Task: estimate the B3LYP-D4/C-PCM result for the first intermediate in the cleavage of the In–As bond of the InAs cluster model In(OH)2(H2O)-AsH2 by HF in aqueous solution (1 further explicit water, etchant at 1 mol/L, a path on which the metal first binds the new group; at this point: with the bond whole and a new group other than water on the metal).
Answer: In-As distance (bond to the leaving group) 2.581 Å, In-F distance (new bond) 2.103 Å and angle between the new bond and the bond to the leaving group 116 degrees